First-principles data

compound & symmetry & theory & remark & result \\
\hline
AlSnSr & P-6m2 & PET-OMat-S (machine-learned potential) & - & Voigt–Reuss–Hill shear modulus 27.03 GPa; Young's modulus E in the Hill approximation 66.76 GPa; elastic stiffness coefficient c$_{11}$ 107.0 GPa; elastic stiffness coefficient c$_{12}$ 52.74 GPa; elastic stiffness coefficient c$_{13}$ 6.73 GPa; elastic stiffness coefficient c$_{33}$ 62.86 GPa \\
zinc-blende GeSi & - & r2SCAN & - & Voigt–Reuss–Hill shear modulus 63.85 GPa; Young's modulus E in the Hill approximation 152.9 GPa; elastic stiffness coefficient c$_{11}$ 148.8 GPa; elastic stiffness coefficient c$_{12}$ 52.02 GPa; elastic stiffness coefficient c$_{44}$ 76.89 GPa \\
CoMo$_2$ & Fmmm & MACE-MPA-0 (machine-learned potential) & - & Voigt–Reuss–Hill shear modulus 59.87 GPa; Young's modulus E in the Hill approximation 165.9 GPa; Poisson's ratio (Hill) 0.385; aggregate compressional wave velocity V$_P$ 5.673 km/s; speed of sound (shear waves, polycrystal) 2.451 km/s; elastic Debye temperature θ$_D$ 342.6 K \\
BiIO$_2$Th$_2$ & P4mm & r2SCAN & doubtful: it relaxed to a cell whose proportions differ from the given one's by over 8% & Voigt–Reuss–Hill shear modulus 25.23 GPa; Young's modulus E in the Hill approximation 57.48 GPa; elastic stiffness coefficient c$_{11}$ 132.3 GPa; elastic stiffness coefficient c$_{12}$ 16.17 GPa; elastic stiffness coefficient c$_{13}$ 9.76 GPa \\